Computed values

| crystal | symmetry | case | method | strain-induced change in total energy [meV atom⁻¹] | uniaxial tensile stress (negative in compression) [GPa] |
|---|---|---|---|---|---|
| ordered Cd0.5Hg0.5Se0.5Te0.5 | Pm, monoclinic | [001] axis strained uniaxially by -1.6% | N12 | 1.079 | -0.637 |